Calculated properties

HSE03 gives Tl5Cl4I [P4/mmm] a computed smallest direct gap of 2.974 eV.